Simulation summary

Al3NiCo2 (No. 156), neutral aluminum vacancy (V_Al) (next to 6 Al, 3 Co and 3 Ni), 54-atom simulation cell, with respect to the elemental phases by MACE-MPA-0 (machine-learned potential) -> defect formation energy 1.8 eV
(001) Al5Pd6 surface (No. 71), thickness t = 6.4 Å by r2SCAN+rVV10+SOC -> work function 4.8 eV
CuAu-ordered CuInS2 (P-4m2), Mn substituting for Cu, 1 in 8 by DFT-PBEsol -> substitution energy 0.7 eV
Si7Ge3Sn4 (P1) by rev-vdW-DF2 -> computed gap between filled and empty levels 0.000 eV
SrCaAg4Ge2S8 (P222) by DFT-r2SCAN -> volume 22 Å³ per atom
zircon-type VScO4, tantalum-for-vanadium substitution (Ta_V), site fraction 1/6 by DFT-r2SCAN -> lattice constant a 6.794 Å, lattice constant c 6.207 Å, mean distance from the doped site to its 4 nearest neighbours 1.831 Å, change in volume per atom 1.893 %
Tl2MnSnCl6 (R-3), (11-20) surface, 14.8 Å film by BEEF-vdW (remark: not the ground state) -> net moment 0.5 μB per atom
(010) Ag2Ba4N surface (No. 11), thickness t = 7.7 Å by optB88-vdW (remark: doubtful: the cells may differ in a second way, such as a distortion that only some of them made, so their differences needn't come from the stated change) -> work function 2.2 eV
Ni2PtCo2, (10-11) slab, ca. 9 Å thick, in the ordered crystal's own setting, outermost Co sites occupied by Pd by DFT-r2SCAN -> work function 4.9 eV
Mg2Sc3GaO8 (Cm), neutral Sc vacancy (site 3 of 3), 28-atom cell, from the pure elements by SevenNet-l3i5 (machine-learned potential) -> defect formation energy 12.5 eV
KBiO3 (Pn-3), neutral O vacancy (2-fold site), 60-atom cell by HISS (remark: doubtful: the k-mesh, or the interpolation on it, may be too coarse) -> computed widest gap near the Fermi level 1.916 eV [experiment: undoped KBiO3 (phase not stated): band gap = 2.04 eV]
ZnY2Sb4 (No. 115), neutral zinc-on-antimony antisite (Zn_Sb) (site 2 of 3), 28-atom supercell by DFT-PBEsol -> density of states within about 0.4 eV of the Fermi level 0.321 states/eV per atom
PtSn4S8Se2 (No. 8), phosphorus-for-selenium substitution (P_Se) (site 2 of 2), site fraction 1/4 by r2SCAN+D3(BJ) -> lattice constant a 22.22 Å, lattice constant b 3.685 Å, lattice constant c 8.627 Å, mean distance from the doped site to its 3 nearest neighbours 2.578 Å, change in volume per atom -2.016 %
Cu3Mo2O9 (P-1) by DFT-HSE06 -> lattice constant a 7.365 Å, lattice constant b 8.060 Å, lattice constant c 8.246 Å
(100) RhTa surface (No. 51), thickness t = 6.8 Å by r2SCAN+rVV10 -> computed band gap 0.0 eV [experiment: bulk RhTa (phase not stated): band gap = 0 eV (a metal, no gap)]
(110) AgAuTiMg surface (No. 216), thickness t = 9.1 Å by DFT-r2SCAN -> surface energy 1.3 J/m²